Simulation summary

a free-standing (101) slab of polar orthorhombic (Pca21) HfO2 with 8 cation layers (polar axis c, 1×2 cell, with 3 × (OH⁻ added on the positive face and H⁺ added on the negative face) per 73 Å² cell) was studied in r2SCAN+rVV10 (remark: not checked against measurements), where its mean cation–anion bond length in cation layer 7 (numbered from the positively polarized face) equals 2.123 angstrom and its mean cation–anion bond length in cation layer 8 (numbered from the positively polarized face) equals 2.046 angstrom.